Computed values

Heusler Ni$_{2}$HfGa
functional: HSE06+D3
net spin moment: 0.12 Bohr magnetons per atom

ZnBr2 (I41/acd)
functional: r2SCAN
theoretical energy gap: 3.95 eV

Magnéli phase violet tungsten oxide
functional: r²SCAN+D3
net spin moment: 0.00 Bohr magnetons per atom

NbFeSb (F-43m)
functional: vdW-DF2
cell length a: 6.105 Å
experiment: a = 5.95 Å (half-Heusler)